Computed values

Task: estimate the HISS result for the (010) Ag₂MnCr₂S₆ surface (C2/m) (t_film = 5.1 Å) (remark: doubtful: the result may owe much to the strain of another method's geometry).
Answer: electron affinity 5.33 eV

Task: estimate the HSE12s result for the (100) MgCd₂Hg₂Te₅ surface (Imm2) (t_film = 9.2 Å).
Answer: electron affinity 3.86 eV